HfTaSe4, 2D form by PBEsol (remark: doubtful) => DOS near EF (about ±0.4 eV) 0.396 states/eV per atom
CdHgZnTe3 (Cm), (010) slab, t_film = 6.9 Å by PBE => electron affinity (EA) 3.94 eV